MACE-MPA-0 (machine-learned potential) gives PbGe₂SeTe₂ [No. 156] a lowest optical phonon at the zone centre (negative if imaginary) of 39.98 cm⁻¹.